DFT results

Crystal & Symmetry & System & Theory & Remark & Result & observed \\
\hline
tetragonal RuTiBa$_2$O$_6$ & I4/mmm, No. 139 & - & SCAN+rVV10 & - & density of electronic states g(E) within roughly 0.4 eV on either side of the Fermi level 0.225 states/eV per atom; spin polarization around the Fermi energy -98.54 %; largest local magnetic moment (spin contribution) 1.384 μ_B & - \\
ilmenite-type SnZnO$_3$(11$\bar{2}$0) slab & R$\bar{3}$, No. 148 & 5.3-Å-thick slab & LDA & doubtful: it includes the strain energy of another functional's geometry & surface energy per unit area 1.36 J/m2 & - \\
triclinic Al$_9$Pt$_3$Ir$_3$W$_5$Mo$_4$ & P1, No. 1 & - & r2SCAN & - & volume per atom 15.1 Å³/atom & - \\
Hf4ZrC5 & I4/m & (110) surface, 5.2 Å film & r2SCAN & - & WF 3.70 eV & - \\
tetragonal Pt$_5$Co$_3$ & P4/mmm, No. 123 & Pd substitutional on Pt (Pd$_\text{Pt}$) (site 3 of 3), 20% Pd doping & r2SCAN & - & density of electronic states g(E) within roughly 0.4 eV on either side of the Fermi level 0.781 states/eV per atom; spin polarization around the Fermi energy -56.31 %; net spin magnetisation per cell 8.037 μ_B; largest local magnetic moment (spin contribution) 2.245 μ_B & - \\
hexagonal TaSi$_2$ & - & La substitutional on Ta (La$_\text{Ta}$), 1 of 18 replaced & r²SCAN+SOC & doubtful: it includes the strain energy of another functional's geometry & substitution energy 4.08 eV & - \\
monoclinic ordered GaSe$_{0.5}$S$_{0.5}$ & Pm, No. 6 & nanosheet, 1 monolayer & HSE12s & doubtful & harmonic mean of the directional hole effective masses 3.062 m_0 & - \\
trigonal AlGaCu$_2$O$_4$ & P$\bar{3}$m1, No. 164 & Sn substitutional on Ga (Sn$_\text{Ga}$), 1 of 4 replaced & SevenNet-0 (machine-learned potential) & - & substitution energy 1.83 eV & - \\
triclinic H$_2$CuFe$_2$As$_2$O$_{10}$ & P$\bar{1}$, No. 2 & - & PBEsol+DMFT & not the ground state & largest paramagnetic-state d-shell local moment at long times 4.718 μ_B; largest instantaneous d-shell moment m$_{inst}$ 4.745 μ_B & - \\
Zr4NiSi4 & C2/m & - & PBEsol & doubtful: the average over energy may be far from the value at the Fermi level itself, and can even change the other way & density of electronic states g(E) within roughly 0.4 eV on either side of the Fermi level 0.467 states/eV per atom & - \\
L21 GaNi$_2$Zr & - & - & rev-vdW-DF2 & - & density of electronic states g(E) within roughly 0.2 eV on either side of the Fermi level 0.796 states/eV per atom; average band velocity magnitude at E$_F$ 3.254 10⁵ m/s & - \\
monoclinic BiMnSe$_2$I & C2/m, No. 12 & Si substitutional on Bi (Si$_\text{Bi}$), 16.7% Si doping & HSE06 & not the ground state & net spin magnetisation per cell 29 μ_B; largest local magnetic moment (spin contribution) 4.561 μ_B & - \\
MgRh2Al & P4/mmm & In substituting for Mg, 1 in 8 & r2SCAN & - & cell parameter a 3.019 Å; cell parameter along the c axis 6.156 Å; average bond length at the dopant site (14 nearest neighbors) 2.857 Å; volume change per atom 0.860 % & - \\
orthorhombic V$_5$Si(010) slab & Cmmm, No. 65 & 6.1-Å-thick slab & PBEsol & - & WF 5.17 eV & - \\
B4P3Sb & I-42m & - & DD-r²SCANH & - & calculated E$_g$ 1.65 eV & - \\
orthorhombic Sn$_3$Ag$_{12}$Au & Amm2, No. 38 & - & WC & - & density of electronic states g(E) within roughly 0.4 eV on either side of the Fermi level 0.287 states/eV per atom & - \\
hexagonal NiVP & P$\bar{6}$2m, No. 189 & Cu substitutional on Ni (Cu$_\text{Ni}$), 1 of 9 replaced & PBEsol & doubtful: the average over energy may be far from the value at the Fermi level itself, and can even change the other way & density of electronic states g(E) within roughly 0.4 eV on either side of the Fermi level 0.912 states/eV per atom & - \\
Nb3PdS6 & R-3 & (11-20) surface, 11.6 Å film & r2SCAN & - & density of electronic states g(E) within roughly 0.2 eV on either side of the Fermi level 0.368 states/eV per atom & - \\
orthorhombic Al$_3$PtY$_4$ & Pmm2, No. 25 & neutral antisite Al on the Pt sublattice (Al$_\text{Pt}$), periodic cell with 32 atoms & optB88-vdW & - & density of electronic states g(E) within roughly 0.4 eV on either side of the Fermi level 0.890 states/eV per atom & - \\
orthorhombic Al$_2$B$_4$N$_3$P$_3$ & C222, No. 21 & neutral vacancy on the P sublattice (V$_\text{P}$) (next to 4 B), periodic cell with 48 atoms & HSE06 & - & calculated widest gap in the density of states around E$_F$ 0.232 eV; calculated occupied-unoccupied gap 0.000 eV & - \\
tetragonal ZnGdAsO & P4/nmm, No. 129 & neutral vacancy on the Zn sublattice (V$_\text{Zn}$), periodic cell with 32 atoms & PBEsol & doubtful: the result may have an error that comes from the set-up or the analysis & average nearest-neighbor outward relaxation at the defect site -0.105 Å & - \\
tetragonal ordered InP$_{0.5}$As$_{0.5}$(110) slab & P4/mmm, No. 123 & 5.6-Å-thick slab & PBEsol & doubtful & density of electronic states g(E) within roughly 0.2 eV on either side of the Fermi level 0.562 states/eV per atom & - \\
tetragonal MgK$_2$H$_4$(001) slab & I4/mmm, No. 139 & 13.4-Å-thick slab & r2SCAN & - & E$_{vac}$ − E$_{VBM}$ 3.80 eV & - \\
orthorhombic Nb$_6$Ta$_2$AsP$_7$ & Amm2, No. 38 & neutral P self-interstitial (P$_\text{i}$), periodic cell with 32 atoms & N12 & - & calculated occupied-unoccupied gap 0.000 eV & - \\
MgCaP$_2$Se$_6$ & - & neutral antisite Mg on the P sublattice (Mg$_\text{P}$) in a sheet, pure-element reservoirs, 30-atom supercell & AM05 & doubtful: it includes the strain energy of another functional's geometry & defect formation enthalpy ΔH$_f$ 1.92 eV & - \\
tetragonal CuBaSi & P4/nmm, No. 129 & - & PBEsol & - & softest optical mode frequency at q = 0 (negative if unstable) 40.39 1/cm & - \\
BeO & P63/m & (0001) surface, 5.5 Å film & TASK & doubtful: the result may have an error that comes from the set-up or the analysis & calculated direct gap E$_g$,dir 7.823 eV & bulk BeO (P63mc): band gap = 10.4 eV \\
L21 GaCo$_2$Ta(110) slab & - & 8.3-Å-thick slab & LDA & doubtful: it includes the strain energy of another functional's geometry & surface energy per unit area 2.29 J/m2 & - \\
C54 TiSi$_2$ & - & Bi substitutional on Ti (Bi$_\text{Ti}$), 1 of 12 replaced & PBEsol+DMFT & - & largest paramagnetic-state d-shell local moment at long times 0.094 μ_B; largest instantaneous d-shell moment m$_{inst}$ 1.643 μ_B & - \\
A15 V$_3$Sb & Pm$\bar{3}$n, No. 223 & Bi substitutional on Sb (Bi$_\text{Sb}$), 1 of 8 replaced & r2SCAN & - & cell parameter a 4.916 Å; average bond length at the dopant site (12 nearest neighbors) 2.786 Å; volume change per atom 0.686 % & - \\
Sr5Cu3 & Fmmm & Pd substituting for Cu (8-fold site), 1 in 12 & PBEsol & - & density of electronic states g(E) within roughly 0.4 eV on either side of the Fermi level 0.662 states/eV per atom & - \\
rhombohedral ZnNi$_4$O$_8$ & R$\bar{3}$m, No. 166 & neutral interstitial Li (Li$_\text{i}$), periodic cell with 26 atoms & r2SCAN & not the ground state & density of electronic states g(E) within roughly 0.4 eV on either side of the Fermi level 0.194 states/eV per atom; spin polarization around the Fermi energy 86.59 %; net spin magnetisation per cell 5 μ_B; largest local magnetic moment (spin contribution) 1.556 μ_B & - \\